DFT results

Formula & Space group & Theory & Remark & E_form [eV/atom] \\
\hline
KTiF5 & Immm & SG4 & doubtful: it includes the strain energy of another functional's geometry & -3.2 \\
TaVIr6Al4 & I4/mmm & HSE06 & - & -1.0 \\
Y2HfC3 & I4/mmm & r2SCAN & - & -0.4 \\
Ni2PdIn & P4/mmm & r2SCAN & - & -0.2 \\
MgPbCdO2ICl & Cm & MACE-MPA-0 (machine-learned potential) & - & -1.5 \\
CdZnSi2As4 & I-4 & TPSS & doubtful: it includes the strain energy of another functional's geometry & -0.1 \\
CrFeF6 & R-3 & r2SCAN & not the ground state & -2.8 \\
Ta6CN5 & Amm2 & optB88-vdW & doubtful: it includes the strain energy of another functional's geometry & -1.2 \\
NbSi4C5 & I-4m2 & LDA & doubtful: it includes the strain energy of another functional's geometry & -0.1 \\
CoIrNi2Cu8 & I4/mmm & optPBE-vdW & - & 0.1 \\
Ti3MgN2 & P63/mmc & SG4 & - & -1.3 \\
TiGeAs & I4mm & RPA@r2SCAN & - & -0.4 \\